Simulation summary

HgGeSe in Pmmn by PBEsol -> energy of formation -0.1 eV per atom
Mn2FeCo in Amm2, superlattice with a 1 + 1 repeat by MACE-MPA-0 (machine-learned potential) -> energy of formation 0.0 eV per atom
LiMgIr4Sn4 in Pmm2, superlattice with a 1 + 1 repeat by LDA (remark: doubtful: it includes the strain energy of another functional's geometry) -> energy of formation -0.3 eV per atom
ZrTiGe2O8 in I-4m2, 1 + 1 superlattice by r2SCAN -> energy of formation -2.6 eV per atom